{"compound": "cesium yttrium zinc telluride CsYZnTe3", "space_group": "Cmcm", "method": "PBE", "formation energy from the elements [eV/atom]": -1.12}
{"compound": "lanthanum rhodium germanide LaRh2Ge2", "space_group": "I4/mmm", "method": "PBE", "volumetric mass density [g cm⁻³]": 8.58, "E_hull (compound itself excluded from the hull) [meV atom⁻¹]": -40, "cohesive energy per atom [eV/atom]": 5.53, "density of states at the Fermi level [per eV per atom]": 0.56}